Compound	Space group	Functional	Result	expt.
BaZn2(BO3)2	P-1	r2SCAN shifted to the HSE06 gap	refractive index at long wavelengths 1.68; electronic permittivity 2.81; refractive index at 589 nm 1.70; birefringence at long wavelengths 0.076; birefringence at 589 nm 0.080; Abbe number 56	-
Bi4Ti3O12	C2/m	r2SCAN shifted to the HSE06 gap	refractive index at long wavelengths 2.39; electronic permittivity 5.69; refractive index at 589 nm 2.47; birefringence at long wavelengths 0.108; birefringence at 589 nm 0.125; Abbe number 22	Bi4Ti3O12 (phase not stated): refractive index 2.59 (single crystal)
Co3CrO8	C2/m	r2SCAN+U+rVV10 shifted to the HSE06 gap	refractive index at long wavelengths 2.71; electronic permittivity 7.36; refractive index at 589 nm 3.04; birefringence at long wavelengths 0.681; birefringence at 589 nm 0.858; onset of direct absorption at 1 per μm 2.26 eV	-
ScVO2Cl2	Pmm2, #25	r2SCAN+U+rVV10 shifted to the HSE06 gap	refractive index at long wavelengths 1.90; electronic permittivity 3.60; refractive index at 589 nm 1.94; birefringence at long wavelengths 0.095; birefringence at 589 nm 0.107; Abbe number 29	-
Gd6MoO12	R-3	r2SCAN shifted to the HSE06 gap	refractive index at long wavelengths 2.14; electronic permittivity 4.58; refractive index at 589 nm 2.21; birefringence at long wavelengths 0.043; birefringence at 589 nm 0.044; Abbe number 20	-
MgMnV2O6	Cm, #8	r2SCAN+U shifted to the HSE06 gap	refractive index at long wavelengths 2.13; electronic permittivity 4.52; refractive index at 589 nm 2.31; birefringence at long wavelengths 0.306; birefringence at 589 nm 0.429; onset of direct absorption at 1 per μm 2.50 eV	-
InAlO3	R-3, #148	r2SCAN shifted to the HSE06 gap	refractive index at long wavelengths 1.88; electronic permittivity 3.54; refractive index at 589 nm 1.91; birefringence at long wavelengths 0.008; birefringence at 589 nm 0.011; Abbe number 41	-
Rb2NdYS4	P2/m	r2SCAN+rVV10 shifted to the HSE06 gap	refractive index at long wavelengths 2.15; electronic permittivity 4.62; refractive index at 589 nm 2.25; birefringence at long wavelengths 0.095; birefringence at 589 nm 0.120; Abbe number 14	-
KZnNpSe3	Cmcm, #63	r2SCAN+rVV10 shifted to the HSE06 gap	refractive index at long wavelengths 2.41; electronic permittivity 5.80; refractive index at 589 nm 2.64; birefringence at long wavelengths 0.332; birefringence at 589 nm 0.586; onset of direct absorption at 1 per μm 1.80 eV	-
C10H9Cl2N3O5	P-1, #2	r2SCAN+rVV10 shifted to the HSE06 gap	refractive index at long wavelengths 1.90; electronic permittivity 3.60; refractive index at 589 nm 2.04; birefringence at long wavelengths 0.572; birefringence at 589 nm 0.857; onset of direct absorption at 1 per μm 2.04 eV	-
PbThI6	P-31c, #163	r2SCAN shifted to the HSE06 gap+SOC	refractive index at long wavelengths 2.36; electronic permittivity 5.55; refractive index at 589 nm 2.64; birefringence at long wavelengths 0.015; birefringence at 589 nm 0.046; onset of direct absorption at 1 per μm 2.55 eV	-
C12H7Br2N	P21, #4	r2SCAN+rVV10 shifted to the HSE06 gap	refractive index at long wavelengths 1.95; electronic permittivity 3.82; refractive index at 589 nm 2.04; birefringence at long wavelengths 0.545; birefringence at 589 nm 0.652; Abbe number 14	-
C8H8AgN3O3	P-1, #2	r2SCAN+rVV10 shifted to the HSE06 gap	refractive index at long wavelengths 1.81; electronic permittivity 3.29; refractive index at 589 nm 1.87; birefringence at long wavelengths 0.378; birefringence at 589 nm 0.432; Abbe number 20	-
Cm2SiO4(CO3)	P-1, #2	r2SCAN shifted to the HSE06 gap	refractive index at long wavelengths 1.84; electronic permittivity 3.38; refractive index at 589 nm 1.86; birefringence at long wavelengths 0.078; birefringence at 589 nm 0.081; Abbe number 63	-
LiBaTmCl6	P-31c, #163	r2SCAN+rVV10 shifted to the HSE06 gap	refractive index at long wavelengths 1.69; electronic permittivity 2.87; refractive index at 589 nm 1.72; birefringence at long wavelengths 0.000; birefringence at 589 nm 0.000; Abbe number 45	-
Sr2BiScO6	P21/c	r2SCAN shifted to the HSE06 gap	refractive index at long wavelengths 2.02; electronic permittivity 4.08; refractive index at 589 nm 2.08; birefringence at long wavelengths 0.011; birefringence at 589 nm 0.012; Abbe number 24	-
TbNbO4	C2/c	r2SCAN shifted to the HSE06 gap	refractive index at long wavelengths 2.10; electronic permittivity 4.40; refractive index at 589 nm 2.14; birefringence at long wavelengths 0.107; birefringence at 589 nm 0.117; Abbe number 37	-
trilithium tantalate (Li3TaO4)	Pmn21, #31	r2SCAN shifted to the HSE06 gap	refractive index at long wavelengths 1.77; electronic permittivity 3.14; refractive index at 589 nm 1.80; birefringence at long wavelengths 0.008; birefringence at 589 nm 0.009; Abbe number 48	-
Ba3In2O5F2	I4/mmm, #139	r2SCAN shifted to the HSE06 gap	refractive index at long wavelengths 1.86; electronic permittivity 3.44; refractive index at 589 nm 1.89; birefringence at long wavelengths 0.026; birefringence at 589 nm 0.031; Abbe number 35	-
Li2NiP2S6	P312, #149	r2SCAN shifted to the HSE06 gap	refractive index at long wavelengths 2.34; electronic permittivity 5.49; refractive index at 589 nm 2.46; birefringence at long wavelengths 0.304; birefringence at 589 nm 0.353; Abbe number 14	-
C2H8I3NSn	Pna21, #33	r2SCAN+rVV10 shifted to the HSE06 gap	refractive index at long wavelengths 2.14; electronic permittivity 4.60; refractive index at 589 nm 2.29; birefringence at long wavelengths 0.101; birefringence at 589 nm 0.129; Abbe number 10	-
Rb4TlI5	Immm, #71	r2SCAN shifted to the HSE06 gap+SOC	refractive index at long wavelengths 1.83; electronic permittivity 3.36; refractive index at 589 nm 1.90; birefringence at long wavelengths 0.019; birefringence at 589 nm 0.036; Abbe number 15	-
FrHo5S8	C2/m	r2SCAN+rVV10 shifted to the HSE06 gap	refractive index at long wavelengths 2.29; electronic permittivity 5.23; refractive index at 589 nm 2.40; birefringence at long wavelengths 0.092; birefringence at 589 nm 0.115; Abbe number 14	-
LuSb2O4Cl	P4/mmm, #123	r2SCAN shifted to the HSE06 gap	refractive index at long wavelengths 2.31; electronic permittivity 5.33; refractive index at 589 nm 2.43; birefringence at long wavelengths 0.092; birefringence at 589 nm 0.053; onset of direct absorption at 1 per μm 2.51 eV	-